Computed values

formula, space group, case, method, energy difference ΔE with respect to the unstrained lattice [meV per atom], axial stress under uniaxial loading (tensile positive) [GPa]
La₂AsN, P4/mmm, -1.2% uniaxial strain along [110], PBEsol+D3, 2.226, -2.594